{"compound": "MnFeCo3Ni3", "space_group": "Pmmm", "method": "PBEsol", "N(E) within ~0.4 eV of E_F [states/eV per atom]": 1.243, "spin polarization P close to the Fermi level [%]": -1.27, "maximum site-projected spin moment [μB]": 2.694}
{"compound": "GeSiZr4", "space_group": "P4/mcc, No. 124", "method": "r2SCAN", "computed energy gap [eV]": 0.00}